With Boltzmann equation in r2SCAN+D4, we obtain for alpha-GaGeTe a coherence fraction κ_C/(κ_P + κ_C) at room temperature from r2SCAN BTE calculations of 0.29 %, a direction-averaged lattice contribution to the thermal conductivity at room temperature from Boltzmann transport theory at the r2SCAN level of 14.28 W/m-K, a mean phonon Γ/ω (r2SCAN+vdW, 300 K) of 0.5 %, a lattice contribution to the thermal conductivity along the least conducting axis at room temperature, calculated by solving the BTE with the r²SCAN functional of 1.70 W/m-K and a r2SCAN+rVV10 anisotropy ratio (max/min) of the lattice thermal conductivity at room temperature of 12.1.
With Boltzmann equation in r2SCAN+rVV10, we obtain for AgMg2AlTe4 (space group I-42m, #121) a coherence fraction κ_C/(κ_P + κ_C) at room temperature from r2SCAN BTE calculations of 2.65 %, a max-to-min anisotropy ratio of the phonon thermal conductivity at room temperature from r²SCAN BTE calculations of 1.00, a lattice contribution to the thermal conductivity along the least conducting axis at room temperature, calculated by solving the BTE with the r²SCAN functional of 2.72 W/m-K, a mean fractional phonon linewidth at room temperature from r²SCAN Boltzmann transport calculations of 1.49 % and a direction-averaged lattice contribution to the thermal conductivity at room temperature from Boltzmann transport theory at the r2SCAN level of 2.72 W/m-K.
With Boltzmann equation in r2SCAN, we obtain for pyrochlore Nd2Pt2O7 a coherence fraction κ_C/(κ_P + κ_C) at room temperature from r2SCAN BTE calculations of 3.00 %, a max-to-min anisotropy ratio of the phonon thermal conductivity at room temperature from r²SCAN BTE calculations of 1.00, a lattice thermal conductivity along the least conductive direction at room temperature (r2SCAN) of 14.77 W/m-K, a mean fractional phonon linewidth at room temperature from r²SCAN Boltzmann transport calculations of 1.40 % and a direction-averaged lattice contribution to the thermal conductivity at room temperature from Boltzmann transport theory at the r2SCAN level of 14.77 W/m-K.
With Boltzmann equation in r2SCAN, we obtain for Nd2Ta2O7Cl2 (space group C2/m, #12) a coherence fraction κ_C/(κ_P + κ_C) at room temperature from r2SCAN BTE calculations of 5.20 %, a lattice thermal conductivity anisotropy κ_max/κ_min at room temperature (r2SCAN) of 2.89, a lattice thermal conductivity along the least conductive direction at room temperature (r2SCAN) of 3.74 W/m-K, a mean relative phonon linewidth at room temperature (r2SCAN) of 1.7 % and a direction-averaged lattice contribution to the thermal conductivity at room temperature from Boltzmann transport theory at the r2SCAN level of 6.41 W/m-K.
With Boltzmann equation in r2SCAN+rVV10, we obtain for GeSiTe3 (space group P-31m, #162) a coherence fraction κ_C/(κ_P + κ_C) at room temperature from r2SCAN BTE calculations of 5.28 % and a mean fractional phonon linewidth at room temperature from r²SCAN Boltzmann transport calculations of 2.05 %.
Calculations on Cd4BeSe5 (space group I-4, #82) with Boltzmann equation in r2SCAN yield a coherence fraction κ_C/(κ_P + κ_C) at room temperature from r2SCAN BTE calculations of 2.23 %, a max-to-min anisotropy ratio of the phonon thermal conductivity at room temperature from r²SCAN BTE calculations of 1.19, a lattice contribution to the thermal conductivity along the least conducting axis at room temperature, calculated by solving the BTE with the r²SCAN functional of 3.79 W/m-K, a mean fractional phonon linewidth at room temperature from r²SCAN Boltzmann transport calculations of 1.38 % and a direction-averaged lattice contribution to the thermal conductivity at room temperature from Boltzmann transport theory at the r2SCAN level of 4.27 W/m-K.
With Boltzmann equation in r2SCAN, we obtain for Be2SnSiP4 (space group I-4, #82) a coherence fraction κ_C/(κ_P + κ_C) at room temperature from r2SCAN BTE calculations of 0.19 %, a lattice thermal conductivity anisotropy κ_max/κ_min at room temperature (r2SCAN) of 1.25, a lattice thermal conductivity along the least conductive direction at room temperature (r2SCAN) of 36.89 W/m-K, a mean relative phonon linewidth at room temperature (r2SCAN) of 0.3 % and a direction-averaged lattice contribution to the thermal conductivity at room temperature from Boltzmann transport theory at the r2SCAN level of 43.14 W/m-K.
With Boltzmann equation in r2SCAN, we obtain for chalcopyrite BeSnP2 a coherence fraction κ_C/(κ_P + κ_C) at room temperature from r2SCAN BTE calculations of 0.00 %, a max-to-min anisotropy ratio of the phonon thermal conductivity at room temperature from r²SCAN BTE calculations of 1.12, a lattice contribution to the thermal conductivity along the least conducting axis at room temperature, calculated by solving the BTE with the r²SCAN functional of 33.02 W/m-K, a mean fractional phonon linewidth at room temperature from r²SCAN Boltzmann transport calculations of 0.30 %, a direction-averaged lattice contribution to the thermal conductivity at room temperature from Boltzmann transport theory at the r2SCAN level of 35.62 W/m-K and a mean phonon thermal conductivity κ_ph at room temperature and 20 nm grain size calculated with the r2SCAN functional of 3.99 W/m-K.
With Boltzmann equation in r2SCAN, we obtain for LiGe2N3 (space group Cmc21, #36) a coherence fraction κ_C/(κ_P + κ_C) at room temperature from r2SCAN BTE calculations of 0.35 %, a max-to-min anisotropy ratio of the phonon thermal conductivity at room temperature from r²SCAN BTE calculations of 1.47, a lattice contribution to the thermal conductivity along the least conducting axis at room temperature, calculated by solving the BTE with the r²SCAN functional of 42.02 W/m-K, a mean fractional phonon linewidth at room temperature from r²SCAN Boltzmann transport calculations of 0.44 % and a Tr(κ_L)/3 (r2SCAN, T = 300 K) of 52.5 W/m-K.
With Boltzmann equation in r2SCAN, we obtain for Li2CaSiO4 (space group I-42m, #121) a coherence fraction κ_C/(κ_P + κ_C) at room temperature from r2SCAN BTE calculations of 5.00 %, a max-to-min anisotropy ratio of the phonon thermal conductivity at room temperature from r²SCAN BTE calculations of 1.54, a lattice thermal conductivity along the least conductive direction at room temperature (r2SCAN) of 5.83 W/m-K, a mean fractional phonon linewidth at room temperature from r²SCAN Boltzmann transport calculations of 1.70 % and a direction-averaged lattice contribution to the thermal conductivity at room temperature from Boltzmann transport theory at the r2SCAN level of 7.93 W/m-K.
With Boltzmann equation in r2SCAN, we obtain for Zn2SiO4-III a coherence fraction κ_C/(κ_P + κ_C) at room temperature from r2SCAN BTE calculations of 1.90 %, a max-to-min anisotropy ratio of the phonon thermal conductivity at room temperature from r²SCAN BTE calculations of 1.45, a lattice thermal conductivity along the least conductive direction at room temperature (r2SCAN) of 8.80 W/m-K, a mean fractional phonon linewidth at room temperature from r²SCAN Boltzmann transport calculations of 1.25 % and a direction-averaged lattice contribution to the thermal conductivity at room temperature from Boltzmann transport theory at the r2SCAN level of 11.43 W/m-K.
Calculations on Sc2TeSe2 (space group Immm, #71) with Boltzmann equation in r2SCAN yield a coherence fraction κ_C/(κ_P + κ_C) at room temperature from r2SCAN BTE calculations of 2.11 %, a max-to-min anisotropy ratio of the phonon thermal conductivity at room temperature from r²SCAN BTE calculations of 1.62, a lattice contribution to the thermal conductivity along the least conducting axis at room temperature, calculated by solving the BTE with the r²SCAN functional of 4.44 W/m-K, a mean relative phonon linewidth at room temperature (r2SCAN) of 2.1 % and a direction-averaged lattice contribution to the thermal conductivity at room temperature from Boltzmann transport theory at the r2SCAN level of 6.10 W/m-K.